{"compound": "Hf5N6Ti", "space_group": "No. 10", "method": "PET-OMat-S (machine-learned potential)", "bulk elastic modulus [GPa]": 250}
{"compound": "Nb2Ti7", "space_group": "No. 187", "method": "PET-OMat-S (machine-learned potential)", "bulk elastic modulus [GPa]": 118}
{"compound": "MnNTi", "space_group": "No. 119", "method": "MACE-MPA-0 (machine-learned potential)", "bulk elastic modulus [GPa]": 94}
{"compound": "CaNi5SrZn5", "space_group": "No. 35", "method": "MACE-MPA-0 (machine-learned potential)", "bulk elastic modulus [GPa]": 80}